Simulation summary

* Al2O3(0001) (α phase, clean surface), Si atom (in Br3Si; bonded to 3 Br, and to 3 O and Al of the surface) of reacted SiBr4 (split into Br3Si (on Al and O) and Br (on Al)), coverage 0.73 per nm²: HSE06 ΔSCF on r²SCAN+rVV10 geometries (remark: its lab check passed, but had no case like this; other products may be lower) EB(Si 2p3/2) (adsorbate-free surface E_vac = 0, calibrated to one experimental line) 108.85 eV
* bare Si(100), with buckled dimers (p(2×2)), surface Si atom (bonded to 3 Si, and to Cl of the adsorbate; 0.3 Å below the adsorbate-free surface's top heavy atom) beside reacted BCl3 (split into BCl2 (on Si) and Cl (on Si)), coverage 0.85 per nm²: r²SCAN ΔSCF on r²SCAN+rVV10 geometries (remark: its lab check passed, but had no case like this; other products may be lower) EB(Si 2p3/2) (adsorbate-free surface E_vac = 0, calibrated to one experimental line) 105.10 eV, Si 2p3/2 chemical shift referenced to the substrate's own Si 2p3/2 line 0.86 eV, initial-state Si 2p3/2 chemical shift referenced to the substrate signal 0.64 eV, screening component of the substrate-referenced silicon 2p3/2 binding-energy shift 0.22 eV
* amorphous InGaZnO4 surface at a coverage of 6.9 OH per nm², Si atom (bonded to H and 3 N, and to O of the surface) of intact adsorbed SiH(NMe2)3, coverage 0.86 per nm²: r²SCAN ΔSCF on r²SCAN+rVV10 geometries (remark: its lab check passed, but had no case like this; one small patch, and a learned potential made the glass; the surface is metastable, as it has a lower form; at best metastable, as a reacted form is lower) EB(Si 2p3/2) (adsorbate-free surface E_vac = 0, calibrated to one experimental line) 106.07 eV
* clean NiSi(010) surface (indexed in Pnma with b as the shortest axis), surface Si atom (bonded to 4 Ni and Si, and to S of the adsorbate; level with the adsorbate-free surface's top heavy atom) beside intact adsorbed SOCl2, coverage 0.89 per nm²: RPBE ΔSCF on r²SCAN+rVV10 geometries (remark: its lab check passed, but had no case like this; the thin slab distorts; the surface is metastable, as it has a lower form; at best metastable, as a reacted form is lower) binding energy Eb of the silicon 2p3/2 level with respect to the Fermi energy after calibration to one experimental line 99.69 eV, Si 2p3/2 chemical shift referenced to the substrate's own Si 2p3/2 line 0.01 eV